* bare c-TaN(100) (distorted), reaction MoO2(acac)2 → C10H13MoO6* + H* (by C-H scission, on the surface's metal atoms; MoO2(acac)2 = bis(acetylacetonato)dioxomolybdenum), 1.54 nm² cell: r²SCAN+rVV10 (remark: crowded by its periodic images; its electronic state is in doubt; other bonds change too; the ideal slab's distortion is peculiar to this cell) Bader charge on the reacting Ta atom in the transition state 1.95 e, Bader charge on the reacting C atom in the transition state -0.02 e, Bader charge on the reacting H atom in the transition state -0.27 e
* bare W(110), reaction TaCl5 → TaCl4* + Cl* at a full inhibitor layer of aniline (bound by aniline → C6H6N* + ½ H2; 2.7 per nm²), less one molecule per cell,, 1.48 nm² cell: r²SCAN+rVV10 Bader charge on the reacting Ta atom in the transition state 1.75 e, Bader charge on the reacting Cl atom in the transition state -0.64 e
* bare Ru(0001) slab, reaction TaCl5 → TaCl4* + Cl* at a full inhibitor layer of butanethiol (bound by BuSH → C4H9S* + ½ H2; 5.7 per nm²), 1.57 nm² cell: r²SCAN+rVV10 (remark: an unconfirmed saddle; the inhibitors move aside, over an unknown barrier) Bader charge on the reacting Ta atom in the transition state 2.11 e, Bader charge on the reacting Cl atom in the transition state -0.56 e